First-principles data

formula; system; theory; remark; result
reaction cyclo[CH(Si)CHCHCHCH]* → (Cp)* + Si* on Si-terminated Mo5Si3(110); -; r²SCAN+rVV10//rev-vdW-DF2; not checked against measurements; reaction energy for separately adsorbed reactants and products 0.52 eV
W(110) with 0.9 Cl per nm² on its terrace; etch step *WCl2 + *Cl → WCl3(g) (the W is an adatom, and takes Cl from the terrace), 1.13 nm² cell; r²SCAN+rVV10; not checked against measurements; ΔE_rxn before desorption of the products 0.99 eV
hydroxylated bixbyite In2O3(111), with 3.4 bridging OH per nm²; etch step *In + *OH + HBr(g) → *In-Br + H2O(g) (HBr turning OH into H2O), 1.78 nm² cell; HSE06-D3(BJ)//r²SCAN+rVV10; not checked against measurements; "reaction energy ΔE_r (free reactants → free products) -1.00 eV; ΔE_rxn (separated reactants → separated products, best site found) -1.47 eV; final-state energy relative to the separated reactants (products still adsorbed) -1.97 eV"
dimer-reconstructed Si(100)-(2×1) surface with each dimer atom capped by one Cl; "etch step (*Si)2CCl2 + Cl(g) → (*Si)CCl3 + *Si• (Cl• breaking the C-Si back bond, from the C side; once the site has reacted with 1 Cl2; C in place of the reacting Si atom), 1.18 nm^2 surface supercell"; HSE06-D3(BJ)//r²SCAN+rVV10; "not checked against measurements; includes the strain of a crowded layer; other bonds change too; without the halogen atom's spin-orbit coupling"; ΔE from the separated reactants to the product -2.64 eV
hydrogenated amorphous silicon carbide (SiC:H) with 42% H (modelled as Si40C44H60); reaction Si-H + CH3OH → Si-OCH3 + H2 of one molecule with one Si-H bond, at one 1.49 Å bond picked as typical, with the attacked Si bonded to 1 H and 3 C, and the leaving H to 1 Si; r²SCAN+rVV10; "this method missed its lab check on reaction energies; the glass is a bond-switching model"; reaction energy E_rxn (w.r.t. the isolated molecule and bare glass, by-product outgassed, negative if downhill) -0.47 eV
clean copper (111) surface; "reaction Co(C5H5)(CO)* → Co(C5H5)* + CO* (further dissociation; following CoCp(CO)2 → Co(C5H5)(CO)* + CO*; the grafted Co is bonded to three Cu of the surface), periodic surface cell, 0.88 nm²"; r²SCAN+rVV10; not checked against measurements; "reaction energy, E(products) − E(reactants) 0.61 eV; ΔE_r to the product at the lowest-energy site found 0.55 eV"
the reaction Al(N(CH3)2)3* → Al(N(CH3)2)2* + N(CH3)2* on Al/Ru-terminated RuAl(110); -; optB88-vdW//rev-vdW-DF2; this method puts whole depositions too far uphill; reaction energy for separately adsorbed reactants and products 0.34 eV
decomposition of adsorbed BHN(C(CH₃)(NCH₃))(CH₃) to adsorbed N,N'-dimethylacetamidinate and adsorbed BH over Ru(10-11); Me-amd: N,N'-dimethylacetamidinate; optB88-vdW//rev-vdW-DF2; not checked against measurements; reaction energy for separately adsorbed reactants and products -0.11 eV
InF₃ (01-12); "ligand transfer F* + BCl3 → Cl* + BFCl2, which hands Cl to a top In atom (originally bonded to 6 F; already with 2 Cl in place of as many F), 1.17 nm^2 surface supercell"; ωB97M-V//r²SCAN+rVV10; "not checked against measurements; a state may be metastable"; overall reaction energy for the lowest-energy surface structure found, separated reactants to separated products -0.57 eV
surface decomposition of CH₂NH₂* to CH₂NH* + H* on the Al termination of Ni₂Al₃(10-11); -; RPBE//rev-vdW-DF2; not checked against measurements; reaction energy for separately adsorbed reactants and products -0.28 eV
formation of C5H5* and SiI* from cyclo[CH(SiI)CHCHCHCH]* on silicon-terminated HfSi(210) (axis convention b < c < a); -; rev-vdW-DF2; not checked against measurements; reaction energy for separately adsorbed reactants and products -0.32 eV
reaction Ti(CH3)Cp2* → TiCp2* + CH3* on Si-terminated TiSi(210) (axes b < c < a); -; RPBE//rev-vdW-DF2; "this method puts whole depositions too far uphill; the surface itself rearranges"; reaction energy for separately adsorbed reactants and products 0.35 eV
reaction Rh(CH2CHCHCH2)(Cp)* → Rh(cyclo[CCHCHCHCH])(CH2CHCHCH2)* + H* on Rh(100); -; optB88-vdW//rev-vdW-DF2; "this method puts whole depositions too far uphill; an adsorbate's ring lies on the surface, and has nearly left its metal"; reaction energy for separately adsorbed reactants and products -0.70 eV
reaction Ir(EtCp)(cod)* → Ir(cyclo[CH2CH2CHCHCH2CHCHCH])(EtCp)* + H* on Ir(100); cod: 1,5-cyclooctadiene; r²SCAN+rVV10//rev-vdW-DF2; "this method puts whole depositions too far uphill; an adsorbate's ring lies on the surface, and has nearly left its metal"; reaction energy for separately adsorbed reactants and products -3.52 eV
SiICH₂CHCH₂* → CH₂CHCH₂* + SiI* on Co/Si-terminated CoSi₂(110); -; r²SCAN+rVV10//rev-vdW-DF2; "not checked against measurements; the surface itself rearranges"; reaction energy for separately adsorbed reactants and products -0.24 eV
otherwise bare Si(111) (2×2) adatom surface; reaction I* + H* → HI(g) (recombinative desorption) at an adatom and the nearest rest atom (Si-I and Ge-H), periodic surface cell, 1.54 nm²; rev-vdW-DF2//r²SCAN+rVV10; not checked against measurements; net reaction energy to the desorbed, separated products 1.97 eV